Calculated properties

(0001) face of hexagonal-phase La2O3 after hydroxylation, with OH at an areal density of 10.0 nm⁻², Ta atom (in C8H24N4Ta; bonded to 4 N, and to 2 O of the surface) of the adsorbed product of the step O-H* + Ta(NMe2)5 → O-Ta(NMe2)4* + HNMe2, areal coverage of 0.83 per square nanometer / HSE06 ΔSCF on r²SCAN+rVV10 geometries (remark: not checked against measurements; one of several forms of this termination; the surface is metastable, as it has a lower form; the product may have lower forms; a little less sure, as it converged slowly; less sure for a transition metal in a compound) / Ta 4f7/2 binding-energy shift from the gas-phase Ta(NMe2)5 reference (Ta bonded to 5 N): -0.96 eV